[r2SCAN+rVV10] Ru(0001)-p(2×2)-O (θ = 1/4, hcp sites), surface O atom (bonded to 3 Ru, and to Si of the adsorbate; 0.2 Å above the adsorbate-free surface's top heavy atom) beside reacted SiH(NMe2)3 (split into C6H18N3Si (on O) and H (on Ru)), coverage 0.99 per nm² (remark: other products may be lower): min. O-Ru bond distance = 2.14 Å, longest O-Ru bond distance = 2.16 Å, d(O–Si_ads) = 1.67 Å